Simulation summary

Compound  Space group  Case  Functional  Remark  Result  experiment
tantalum niobium molybdenum carbide (Ta4NbMoC6)  Cm, no. 8  -  PET-MAD-S 1.6 (machine-learned potential)  -  compression modulus 257 GPa  -
SrBiO2I  Cmcm, no. 63  (100) surface plane, film 5.9 angstroms in thickness  r²SCAN  -  CBM depth below vacuum 3.4 eV  -
Ge3C  P3m1, no. 156  (11-20) surface plane, film 5.3 angstroms in thickness  DFT-LDA  -  mean nearest-neighbour (NN) spacing 2.072 Å; vertical distance between the film's topmost and bottommost nuclei 4.684 Å; shortest interatomic contact 1.879 Å  -
InGaSeS  P3m1, no. 156  -  DFT-LDA  -  ΔE_f -0.6 eV per atom  -
titanium monoaluminide (TiAl)  P-6m2, no. 187  -  GGA-PBE  -  DOS within ~0.2 eV of E_F 1.283 states/eV per atom; mean Fermi velocity ⟨v_F⟩ 2.897 10⁵ m/s  -
ScInNb2S4Se4  Cm, no. 8  -  r²SCAN  -  DOS within ~0.4 eV of E_F 0.201 states/eV per atom  -
CsKS3  Cmc21  -  SevenNet-l3i5 (machine-learned potential)  -  mean atomic volume 33 A^3/atom  -
antimony monophosphide (SbP)  P2_1, no. 4  -  PBE+D3(BJ)  -  cell parameter a 3.892 Å; length of lattice vector b 4.188 Å; c 5.932 Å; mass per unit volume 5.548 g cm⁻³; mean nearest-neighbour (NN) spacing 2.573 Å; average distance from Sb to its 3 nearest neighbors 2.599 Å  -
intermetallic TiW  Cmmm, no. 65  (010) surface plane, film 6.8 angstroms in thickness  GGA-PBE  doubtful: it includes the strain energy of another functional's geometry  specific surface energy 2.6 J m⁻²  -
ordered Hf0.5Ti0.5O2  P2_1, no. 4  (001) surface plane, film 5.1 angstroms in thickness  GGA-PBEsol  -  specific surface energy 2.5 J m⁻²  -
Si2GeN4  P21/m  neutral Si-on-Ge antisite, 42-atom cell, from the pure elements  PBE+D3(BJ)  doubtful: it includes the strain energy of another functional's geometry  defect formation energy -2.8 eV  -
α-quartz SiO2  P3121  neutral Si vacancy, 27-atom cell, O-rich  SevenNet-l3i5 (machine-learned potential)  -  defect formation energy 7.3 eV  -
V2AlC MAX phase  P63/mmc  (11-20) surface, 5.8 Å film  GGA-PBEsol  -  mean nearest-neighbour (NN) spacing 2.116 Å; vertical distance between the film's topmost and bottommost nuclei 4.436 Å; shortest interatomic contact 1.920 Å  -
zinc germanium dinitride (ZnGeN2)  R3m, no. 160  (11-20) surface plane, film 4.8 angstroms in thickness  r²SCANh  -  computed bandgap energy 1.4 eV  bulk ZnGeN2 (Pna21): band gap 3.4 eV (photoluminescence)
intermetallic MoCrAl  I4mm, no. 107  (110) surface plane, film 10.8 angstroms in thickness  GGA-PBEsol  doubtful  specific surface energy 2.4 J m⁻²  -
hafnium zirconium nitride (HfZrN)  Cmmm, no. 65  (100) surface plane, film 3.7 angstroms in thickness  r²SCAN  -  WF 3.7 eV  -
Ge3Sb2S3Te3  Cm, no. 8  -  DFT-LDA  doubtful: it includes the strain energy of another functional's geometry  ΔE_f -0.1 eV per atom  -
ordered Si0.5Sn0.5  Pmma, no. 51  (001) surface plane, slab thickness 18.1 Å, H-passivated  HSE  -  VBM depth below vacuum 4.5 eV  -
intermetallic Na2CdPb  F-43m, no. 216  Sn substitutional on Cd, site fraction 1/8  r²SCAN  -  substitution energy E_sub 0.5 eV  -
CdH2O2  P-3m1  sheet, 1 layer  r²SCAN+rVV10  -  electron effective mass m* 0.45 m0  -
SnPbGe2Se4  Pm, no. 6  Cl substitutional on Se (site 4 of 4), doped with 6.25% chlorine, biaxially strained by +2.25% in the ordered crystal's own (001) plane  DFT-LDA  -  computed widest gap in the density of states around E_F 0.641 eV; computed HOMO-LUMO energy gap ΔE_HL 0.000 eV  -
orthorhombic calcium zirconium trioxide  -  (100) surface plane, film 8.7 angstroms in thickness  GGA-PBE  -  VBM depth below vacuum 6.0 eV  -
sodium lutetium sulfide (NaLuS2)  R-3m, no. 166  N substitutional on S, site fraction 1/14  r²SCAN  -  cell parameter a 3.846 Å; c 19.79 Å; average distance from the impurity site to the 6 nearest atoms 2.687 Å; ΔV/V (per-atom volumes) -2.148 %  -
ordered Hf0.5Zr0.5O2  Pc, no. 7  -  SevenNet-l3i5 (machine-learned potential)  -  ΔE_f -3.4 eV per atom  -